Calculations on Zn2SnO4 (P4122) with 12.5% Si substitution for Sn (1.5×10²¹ cm⁻³) (periodic array of neutral dopants, at the undoped r2SCAN lattice, no spin-orbit coupling) with TASK on r2SCAN geometries (remark: not checked against measurements) yield a number of free carriers per dopant in the host's bands of 0.00.